First-principles data

r²SCAN+rVV10 gives the etch step (*Ge)GeBr3 + Br(g) → *Ge• + GeBr4(g) (Br• breaking the last Ge-Ge back bond; once the site has reacted with 2 HBr) on Ge(111), with one H on each top Ge atom (1.25 nm² cell) (remark: not checked against measurements; its electronic state is in doubt) a desorption energy of the gaseous product of 0.43 eV.
RPBE//r²SCAN+rVV10 gives the etch step (*N)SiF3 + HCl(g) → *NH + SiClF3(g) (HCl breaking the last Si-N back bond; once the site has reacted with 2 HF) on amorphous Si3N4 with 4.3 NH2 and 4.3 NH per nm² (at the Si that starts bonded to F at 1.57, F at 1.58, F at 1.59 and N at 1.68 Å, whose 1.68 Å bond breaks, 1.16 nm² cell) (remark: not checked against measurements; a better way to the gas may need less; its edge-sharing tetrahedra may be unusually reactive; one patch of a glass that a learned potential made; one site of one small amorphous model; the reference surface relaxed to a lower form; the surface is metastable, as it has a lower form) a desorption energy of the gaseous product of -0.40 eV.
r²SCAN+rVV10 predicts that the etch step (*Si)(*SiH)2SiH + Br(g) → (*Si)(*SiH)2Si• + HBr(g) (Br• taking H) on H-terminated Si(110) (one H per surface Si atom) (periodic slab with a lateral area of 1.25 nm²) (remark: not checked against measurements) has a desorption energy of the gaseous product of 0.31 eV.
ωB97M-V//r²SCAN+rVV10 gives the etch step *OH + *OH → *O + H2O(g) (H2O forming from OH and a neighbouring OH; once the site has reacted with 2 HF) on uncovered monoclinic HfO$_2$ ($\bar{1}$11) (lateral cell area of 1.31 nm²) (remark: not checked against measurements; a better way to the gas may need less; other bonds change too; the reference surface relaxed to a lower form) a desorption energy of the gaseous product of 1.95 eV.
rev-vdW-DF2//r²SCAN+rVV10 gives the reaction O-Ni(dmap)* + H2O → O-Ni(OH)* + Hdmap (co-reactant's ligand exchange; following O-H* + Ni(dmap)2 → O-Ni(dmap)* + Hdmap; the grafted Ni is bonded to one O of the surface; dmap = 1-dimethylamino-2-propoxo) on SiO$_2$(101) surface (α-cristobalite) bearing 4.9 OH/nm² as single silanols (1.63 nm² slab cell) (remark: not checked against measurements; the reference surface isn't in its lowest form; the reference surface relaxed to a lower form) a desorption energy of the gaseous product of 1.26 eV.
RPBE//r²SCAN+rVV10 gives the etch step *RuF4 + *F → RuF5(g) (the Ru is an adatom, and takes F from the terrace) on F-covered RuAl(110) (9.0 F/nm² on the terrace) (lateral cell area of 1.00 nm²) (remark: not checked against measurements; its electronic state is in doubt; other bonds change too; r2SCAN+rVV10's magnetism here may be an artefact; the open-shell product is less sure) a desorption energy of the gaseous product (from its lowest adsorbed form found) of 1.80 eV.
r²SCAN+rVV10 gives the etch step (*N)(*O)2Si(NH2) + HF(g) + H2O(g) → (*N)(*O)SiF(NH2) + *OH + H2O(g) (HF breaking the Si-O back bond, with H2O as the proton's relay) on NH$_2$/OH/NH-terminated a-Si$_2$N$_2$O (1.7, 3.4 and 3.4 groups/nm², respectively) (Si site, starting coordination 2 O (1.63, 1.64 Å) + 2 N (1.71, 1.72 Å), rupture of the 1.63 Å bond, lateral cell area 1.18 nm²) (remark: not checked against measurements; a better way to the gas may need less; its edge-sharing tetrahedra may be unusually reactive; one patch of a glass that a learned potential made; one site of one small amorphous model; the surface is metastable, as it has a lower form) a desorption energy of the gaseous product of 0.96 eV.
ωB97M-V//r²SCAN+rVV10 gives the reaction Zn(CH3)2(g) + H* → ZnCH3* + CH4(g) (exchange with a surface group; the molecule's C atom bonds to the surface group's H atom, and the rest of the molecule stays on the surface) at a surface P atom on H-covered InP(001)-2×2 (one hydrogen bonded to each dimer, in-plane cell area 1.39 nm²) (remark: not checked against measurements) a desorption energy of the gaseous product of 0.18 eV.
ωB97M-V//r²SCAN+rVV10 gives the ligand transfer F* + BBr3 → Br* + BFBr2, which hands Br to a top In atom (originally bonded to 6 F) on (01$\bar{1}$2) InF$_3$ surface (lateral cell area of 1.17 nm²) (remark: not checked against measurements; includes a rearrangement after desorption) a desorption energy of the gaseous product of 0.09 eV.
rev-vdW-DF2//r²SCAN+rVV10 gives the etch step *Ga + *OH + HF(g) → *Ga-F + H2O(g) (HF turning OH into H2O; once the site has reacted with 1 HF) on pristine β-Ga$_2$O$_3$(010) (periodic slab with a lateral area of 1.37 nm²) (remark: not checked against measurements; includes a rearrangement after desorption; the surface is metastable, as it has a lower form) a desorption energy of the gaseous product of 1.56 eV.
HSE06-D3(BJ)//r²SCAN+rVV10 predicts that the reaction Ga(CH3)3(g) + NH2* → NH(Ga(CH3)2)* + CH4(g) (exchange with a surface group; the two bonds swap partners) at a surface Al atom on otherwise clean AlN(10-10) (a neighbouring N bears H, 1.23 nm² cell) (remark: not checked against measurements; includes a rearrangement after desorption; other bonds change too; the reference surface relaxed to a lower form; the surface rearranged as it relaxed) has a desorption energy of the gaseous product of -0.28 eV.
rev-vdW-DF2//r²SCAN+rVV10 predicts that the etch step *WF5 + *F → WF6(g) (the W is an adatom, and takes F from the terrace) on W(110) with 0.9×10¹⁴ F/cm² on its terrace (lateral cell area of 1.13 nm²) (remark: not checked against measurements) has a desorption energy of the gaseous product of 1.58 eV.